Computed values

A surface Mo atom (bonded to 10 Mo, and to C of the adsorbate; level with the adsorbate-free surface's top heavy atom; one of 3 alike) beside the adsorbed product of the step ZnEt* → Zn* + Et* (earlier: ZnEt2 dissociates at its bond to Et) on bare Mo(110) surface (adsorbate coverage of 0.89 per nm²) was studied in r2SCAN+rVV10 (remark: the product may have lower forms), where its shortest Mo–Mo bond length equals 2.65 Å, its longest Mo–Mo bond length equals 3.17 Å and its surface–adsorbate Mo–C bond length equals 2.47 Å.

Within r2SCAN-D4//ωB97X-D3(BJ), the gas-phase ion-pair formation e⁻ + HfMeF3 → HfMeF2⁺ + F⁻ + e⁻ (remark: not checked against measurements) is found to have a reaction threshold energy from thermochemistry at 0 K of 11.09 eV.